Crystal & Symmetry & Case & Functional & Remark & Result \\
\hline
amorphous In-Ga oxide (In:Ga = 1:1) & - & Ga atom (neighbours O at 1.81, 1.82 and 1.87 Å; H at 1.67 Å; nearest metal Ga at 3.01 Å; 1.67 Å from the defect) at interstitial H (charge -1; as H on metal; nearest metals Ga at 1.7 Å, In at 1.8 Å, Ga at 2.7 Å, In at 3.1 Å and Ga at 3.3 Å) & r²SCAN & not checked against measurements; a learned potential made the glass; usually not the lowest form at this charge; includes a lasting rearrangement of the glass; without the cell's charged background, about 0.2 eV higher per unit of positive charge; with the core hole its sign may differ & initial-state Ga 1s binding-energy shift (relative to its element's mean in the defect-free film) 0.14 eV; initial-state Ga 1s binding-energy shift (relative to the same atom without the defect) 0.57 eV \\
gaseous SnCl3(hfac)⁻ & - & doublet, anion of: trichloro(hexafluoroacetylacetonato)tin & ωB97X-D3(BJ) & - & Hirshfeld spin population on the hexafluoroacetylacetonato ligand 0.98 \\
HCOO adsorbed on Rh(211) precovered with 5.6 Cl per nm² & - & 1.07 nm² cell & rev-vdW-DF2 & - & shortest bond from adsorbate O to surface Rh 2.08 Å; longest O-C bond length within the adsorbate 1.27 Å; C-H bond length within the adsorbate 1.11 Å \\
amorphous oxide with a metal composition of In:Ga:Zn = 1:3:6 & - & Ga atom (neighbours O at 1.82, 1.88, 1.89 and 1.89 Å; nearest metal Ga at 3.02 Å; 2.87 Å from the defect) at interstitial H (charge +1; as a hydroxyl; nearest metals Ga at 2.4 Å, Ga at 2.5 Å, Zn at 2.6 Å, Zn at 2.7 Å and Ga at 2.9 Å) & r²SCAN & not checked against measurements; a learned potential made the glass; without the cell's charged background, about 0.2 eV higher per unit of positive charge; with the core hole its sign may differ & initial-state Ga 1s binding-energy shift (relative to its element's mean in the defect-free film) 0.20 eV; initial-state Ga 1s binding-energy shift (relative to the same atom without the defect) 0.54 eV \\
Sr:Hf0.25Zr0.75O2 in the antipolar Pbca phase, 3.12 cation% Sr, with compensating V_O on 1.56% of O sites & - & cell and ions relaxed to zero stress, single Zr24Hf7SrO63 SQS cell & r²SCAN & not checked against measurements & shortest edge of the pseudocubic cell 5.043 Å; middle edge of the pseudocubic cell 5.117 Å; longest edge of the pseudocubic cell 5.274 Å \\
dissociation of adsorbed SiHCl3 into adsorbed SiCl3 and H on PF3-precovered Ni/Si-terminated NiSi(111) (2.6 PF3/nm²) & - & slab cell with a surface area of 1.16 nm² & optB88-vdW//rev-vdW-DF2 & the same calculation in rev-vdW-DF2 missed its lab check on clean surfaces' barriers & activation barrier from the adsorbed reactant 0.85 eV; energy of the transition state relative to the gas-phase reactant 0.35 eV; energy of the transition state less that on the clean surface, both relative to the gas 0.48 eV \\
HfS2 (P-3m1) with P on 2.08% of the S sites (6.2×10²⁰ cm⁻³) & - & layered bulk, periodic dopants (q = 0), undoped r2SCAN+rVV10 cell, w/o SOC & TASK on r2SCAN+rVV10 geometries & not checked against measurements & calculated band gap of the undoped host 1.941 eV; calculated gap between the doped cell's filled and empty bands (at the sampled k-points) 0.410 eV \\
amorphous gallium zinc oxide with an atomic Ga:Zn ratio of 2:1 & - & O atom (bonded to 3 Ga; 3.97 Å from the defect) at an O vacancy (charge 0; the missing O was bonded to 2 Ga and 1 Zn; nearest metals Ga at 1.4 Å, Zn at 1.7 Å, Ga at 1.8 Å, Zn at 3.3 Å and Ga at 3.5 Å) & r²SCAN & such values missed their lab check; a learned potential made the glass & quadrupole coupling C_Q of ¹⁷O 5.06 MHz; field-gradient asymmetry η 0.62 \\
XeF2 adsorbed on bare In0.5Ga0.5As(110) & - & coverage 0.69 per nm², intact & HSE06-D3//r2SCAN+rVV10 & the same calculation in r2SCAN+rVV10 missed its lab check; the alloy is an ordered stand-in; at best metastable, as a reacted form is lower in r2SCAN+rVV10 & adsorption energy (negative if bound) -0.61 eV \\
AlCl2I* → AlClI* + Cl* on Al/Cu-terminated η2-CuAl(001) (axes b < c < a) & - & - & r2SCAN+rVV10//rev-vdW-DF2 & the same calculation in rev-vdW-DF2 missed its lab check; the saddle is mainly another motion than the bond's breaking & activation barrier from the adsorbed reactant 0.63 eV; energy of the transition state relative to the gas-phase reactant -1.79 eV \\
scandium trialuminide & #221 & interstitial hydrogen atom complexed with a scandium vacancy defect, in a hole beside the vacant site & LAK + defect scattering theory & not checked against measurements & residual resistivity in the dilute limit 12.7 μΩ cm per at.% \\
TiSi2(001) (Strukturbericht C54, clean surface) & - & surface Ti atom (bonded to 6 Si, and to O of the adsorbate; 0.1 Å below the adsorbate-free surface's top heavy atom) beside reacted Mo(CO)6 (split into C6MoO5 (on Si and Ti) and O (on Si and Ti)), areal coverage of 0.64 per square nanometer & RPBE ΔSCF on r2SCAN+rVV10 geometries & its lab check passed, but had no case like this; the thin slab distorts; the surface is metastable, as it has a lower form; its calibration, in a metal, may not carry over; other products may be lower & core-level Ti 2p3/2 binding energy (from the Fermi level, calibrated to one measured line) 453.80 eV \\
a Si vacancy near the interface of Si3N4 on Si(111) & - & 0.7 Å into the Si from interface 1, at a site bonded to 1 N + 3 Si & HSE06 & one site in one model & net spin moment (charge state -1) 1 μB; shortest distance across the vacancy, N-Si (charge state -1) 1.80 Å; largest Hirshfeld spin of one atom, on Si (charge state -1) 0.41 μB \\
clean Al(111) surface & - & Hf atom (bonded to 3 N and 5 C) of intact adsorbed HfCp(NMe2)3, areal coverage of 0.91 per square nanometer & r2SCAN ΔSCF on r2SCAN+rVV10 geometries & its lab check passed, but had no case like this; its calibration, in a metal, may not carry over; the hole is probably overscreened in this small cell; a charge-transfer final state, so the main line may lie higher; less sure for a transition metal in a compound & core-level Hf 4f7/2 binding energy (from the Fermi level, calibrated to one measured line) 16.55 eV \\
an O vacancy near the interface of nitrided SiO2 on 4H-SiC(11-20) & - & 5.3 Å into the amorphous SiO2 from interface 1, at a site bonded to 2 Si & HSE06 & one site in one model; one charge is only metastable; this method missed its lab check; includes rebonding & mass-weighted displacement ΔQ between the charge states (+2/0) 11.6 amu^½ Å \\
ZrO2(-111) (monoclinic, clean surface) & - & surface Zr atom (bonded to 6 O, and to F of the adsorbate; 1.1 Å below the adsorbate-free surface's top heavy atom; one of 3 alike) beside intact adsorbed WF6, areal coverage of 0.75 per square nanometer & PBEsol ΔSCF on r2SCAN+rVV10 geometries & its lab check passed, but had no case like this; at best metastable, as a reacted form is lower; less sure for a transition metal in a compound & core-level Zr 3d5/2 binding-energy shift (relative to the substrate's own line) 0.20 eV \\